DFT results

- (101)-oriented alpha-cristobalite SiO2 with 4.9 Q3 Si-OH surface sites per nm², band of the Hf-O stretch of OH bonded to Hf (the 3rd highest in wavenumber of 3 such; 2 modes per cell) at the reacting site before the step Hf-O-H* + ZrCl4 → Hf-O-ZrCl3* + HCl (earlier: HfCl4 binds at O-H and loses Cl as HCl, then H2O replaces the grafted group's Cl with OH, releasing HCl (three times)), computational cell 1.6 nm² in area: DFT (PBEsol) d_avg of the bonds involved in the stretching mode 2.024 angstrom
- clean Si(001)-(2×1) surface, band of the Ge-P stretch of PH2 bonded to Ge (one mode per cell) at the reacting site after the step PH3(g) → PH2* + H* (at the two atoms of one dimer (bare Ge and bare Ge)), computational cell 2.4 nm² in area: rev-vdW-DF2 (remark: the product may have lower forms) d_avg of the bonds involved in the stretching mode 2.357 angstrom